1. Ta(110) (clean surface), ordered monolayer of the carboxylic acid C12H24O2 (R-COOH → RCOO* + ½ H2, R = undecyl), 4.35 molecules per square nanometre, with 1 in the computational cell: rev-vdW-DF2 (remark: a carboxylate has bent over, and binds through its carbon too) number of gauche bonds in the tails 0 per cell, mean number of bonds to the surface 9 per molecule, mean bond length from the molecule's O to the surface's Ta 2.32 Å, mean bond length from the molecule's C to the surface's Ta 2.50 Å
2. 4H-SiC(0001), with one OH on each top Si atom, ordered monolayer of the aminosilane C12H29NSi (O-H* + R-SiMe2(NMe2) → O-SiMe2R* + HNMe2, R = octyl), 3.05 molecules per nm², 1 per cell: rev-vdW-DF2 (remark: on the hexagonally stacked one of this polytype's two terraces) number of gauche bonds in the tails 0 per cell, mean number of bonds to the surface 1 per molecule, bond length from the molecule's Si to the surface's O 1.68 Å
3. Pd(111) (clean surface), ordered monolayer of the thiol C4H10S (R-SH → RS* + ½ H2, R = butyl), 3.81 molecules per square nanometre, with 1 in the computational cell: rev-vdW-DF2 (remark: r2SCAN+rVV10's magnetism here may be an artefact) number of gauche bonds in the tails 0 per cell, mean number of bonds to the surface 3 per molecule, mean bond length from the molecule's S to the surface's Pd 2.42 Å
4. bare WC(0001), ending in W, ordered monolayer of the carboxylic acid C19H38O2 (R-COOH → RCOO* + ½ H2, R = octadecyl), 4.55 molecules per square nanometre, with 1 in the computational cell: rev-vdW-DF2 (remark: a carboxylate has bent over, and binds through its carbon too) number of gauche bonds in the tails 0 per cell, mean number of bonds to the surface 5 per molecule, mean bond length from the molecule's O to the surface's W 2.01 Å, mean bond length from the molecule's C to the surface's W 2.49 Å
5. Al(111) (clean surface), ordered monolayer of the carboxylic acid C7H5F9O2 (R-COOH → RCOO* + ½ H2, R = 1H,1H,2H,2H-perfluorohexyl), 3.63 molecules per square nanometre, with 1 in the computational cell: rev-vdW-DF2 number of gauche bonds in the tails 0 per cell, mean number of bonds to the surface 2 per molecule, mean bond length from the molecule's O to the surface's Al 1.92 Å
6. H-passivated Ge(111) surface with one H per top-layer Ge, ordered monolayer of the alkyne C14H26 (Ge-H* + R-C≡CH → Ge-CH=CHR*, R = dodecyl), 3.61 molecules per square nanometre, with 1 in the computational cell: rev-vdW-DF2 number of gauche bonds in the tails 0 per cell, mean number of bonds to the surface 1 per molecule, bond length from the molecule's C to the surface's Ge 1.96 Å
7. bare Au(111), ordered monolayer of the amine C8H19N (R-NH2 → RNH2*, R = octyl), 3.92 molecules per nm², 2 per cell: rev-vdW-DF2 (remark: without the herringbone reconstruction; not every molecule is bonded to the surface) number of gauche bonds in the tails 0 per cell, mean number of bonds to the surface 0.5 per molecule, bond length from the molecule's N to the surface's Au 2.37 Å
8. Ir(111) (clean surface), ordered monolayer of the phosphonic acid C6H6F9O3P (R-PO(OH)2 → RPO3H* + ½ H2, R = 1H,1H,2H,2H-perfluorohexyl), 2.62 molecules per square nanometre, with 1 in the computational cell: rev-vdW-DF2 number of gauche bonds in the tails 0 per cell, mean number of bonds to the surface 2 per molecule, mean bond length from the molecule's O to the surface's Ir 2.12 Å
9. Si(111), with one OH on each top Si atom, ordered monolayer of the aminosilane C22H49NSi (O-H* + R-SiMe2(NMe2) → O-SiMe2R* + HNMe2, R = octadecyl), 3.13 molecules per square nanometre, with 2 in the computational cell: rev-vdW-DF2 number of gauche bonds in the tails 0 per cell, mean number of bonds to the surface 1 per molecule, mean bond length from the molecule's Si to the surface's O 1.69 Å
10. adsorbate-free hexagonal-phase La2O3(0001), ordered monolayer of the sulfonic acid C10H5F17O3S (R-SO3H → RSO3* + H*, R = 1H,1H,2H,2H-perfluorodecyl, H* on a surface anion), 3.74 molecules per square nanometre, with 2 in the computational cell: rev-vdW-DF2 (remark: includes a rearrangement of the surface) number of gauche bonds in the tails 0 per cell, mean number of bonds to the surface 4 per molecule, mean bond length from the molecule's O to the surface's La 2.88 Å
11. bare rutile TiO2(110), ordered monolayer of the phosphonic acid C10H6F17O3P (R-PO(OH)2 → RPO3H* + H*, R = 1H,1H,2H,2H-perfluorodecyl, H* on a surface anion), 2.09 molecules per nm², 2 per cell: rev-vdW-DF2 (remark: sensitive to the slab's thickness) number of gauche bonds in the tails 0 per cell, mean number of bonds to the surface 2 per molecule, mean bond length from the molecule's O to the surface's Ti 2.02 Å
12. bare β-Ga2O3(010), ordered monolayer of the alcohol C4H10O (R-OH → RO* + H*, R = butyl, H* on a surface anion), 2.91 molecules per nm², 2 per cell: rev-vdW-DF2 number of gauche bonds in the tails 0 per cell, mean number of bonds to the surface 1.5 per molecule, mean bond length from the molecule's O to the surface's Ga 1.94 Å
13. Pt(111) (clean surface), ordered monolayer of the alkyne C12H5F17 (R-C≡CH → RCC* + ½ H2, R = 1H,1H,2H,2H-perfluorodecyl), 2.5 molecules per square nanometre, with 1 in the computational cell: rev-vdW-DF2 number of gauche bonds in the tails 0 per cell, mean number of bonds to the surface 4 per molecule, mean bond length from the molecule's C to the surface's Pt 2.06 Å
14. Rh(111) (clean surface), ordered monolayer of the phosphonic acid C18H39O3P (R-PO(OH)2 → RPO3H* + ½ H2, R = octadecyl), 3.22 molecules per square nanometre, with 1 in the computational cell: rev-vdW-DF2 number of gauche bonds in the tails 0 per cell, mean number of bonds to the surface 2 per molecule, mean bond length from the molecule's O to the surface's Rh 2.13 Å
15. bare (001) facet of the β polymorph of Mo2N, ordered monolayer of the carboxylic acid C9H18O2 (R-COOH → RCOO* + ½ H2, R = octyl), 5.54 molecules per square nanometre, with 1 in the computational cell: rev-vdW-DF2 (remark: r2SCAN+rVV10's magnetism here may be an artefact) number of gauche bonds in the tails 0 per cell, mean number of bonds to the surface 2 per molecule, mean bond length from the molecule's O to the surface's Mo 2.10 Å
16. bare tetragonal SrTiO3(001), SrO-ended, ordered monolayer of the carboxylic acid C11H5F17O2 (R-COOH → RCOO* + H*, R = 1H,1H,2H,2H-perfluorodecyl, H* on a surface anion), 3.3 molecules per square nanometre, with 1 in the computational cell: rev-vdW-DF2 number of gauche bonds in the tails 0 per cell, mean number of bonds to the surface 4 per molecule, mean bond length from the molecule's O to the surface's Sr 2.68 Å
17. clean (0001) facet of α-phase Al2O3, ordered monolayer of the thiol C18H38S (R-SH → RS* + H*, R = octadecyl, H* on a surface anion), 5.11 molecules per square nanometre, with 1 in the computational cell: rev-vdW-DF2 number of gauche bonds in the tails 0 per cell, mean number of bonds to the surface 1 per molecule, bond length from the molecule's S to the surface's Al 2.21 Å
18. bare rutile GeO2(110), ordered monolayer of the sulfonic acid C12H26O3S (R-SO3H → RSO3* + H*, R = dodecyl, H* on a surface anion), 4.2 molecules per nm², 3 per cell: rev-vdW-DF2 (remark: sensitive to the slab's thickness; not every molecule is bonded to the surface) number of gauche bonds in the tails 0 per cell, mean number of bonds to the surface 1.33 per molecule, mean bond length from the molecule's O to the surface's Ge 2.00 Å
19. bare GaN(10-10), ordered monolayer of the sulfonic acid C8H18O3S (R-SO3H → RSO3* + H*, R = octyl, H* on a surface anion), 2.43 molecules per nm², 2 per cell: rev-vdW-DF2 number of gauche bonds in the tails 0 per cell, mean number of bonds to the surface 2 per molecule, mean bond length from the molecule's O to the surface's Ga 1.99 Å
20. bare RuO2(110) surface, ordered monolayer of the phosphonic acid C4H11O3P (R-PO(OH)2 → RPO3H* + H*, R = butyl, H* on a surface anion), 3.4 molecules per square nanometre, with 2 in the computational cell: rev-vdW-DF2 (remark: r2SCAN+rVV10's magnetism here may be an artefact; a proton has passed between the heads, so the equation gives their average form; without spin, though the layer may be magnetic) number of gauche bonds in the tails 0 per cell, mean number of bonds to the surface 1.5 per molecule, mean bond length from the molecule's O to the surface's Ru 2.05 Å
21. Cu(100) (clean surface), ordered monolayer of the carboxylic acid C12H22O2 (R-COOH → RCOO* + ½ H2, R = undec-10-enyl), 4.51 molecules per square nanometre, with 2 in the computational cell: rev-vdW-DF2 number of gauche bonds in the tails 0 per cell, mean number of bonds to the surface 2.5 per molecule, mean bond length from the molecule's O to the surface's Cu 2.03 Å
22. pristine (10-10) surface of wurtzite ZnO, ordered monolayer of the sulfonic acid C8H18O3S (R-SO3H → RSO3* + H*, R = octyl, H* on a surface anion), 3.98 molecules per square nanometre, with 2 in the computational cell: rev-vdW-DF2 number of gauche bonds in the tails 0 per cell, mean number of bonds to the surface 1.5 per molecule, mean bond length from the molecule's O to the surface's Zn 1.99 Å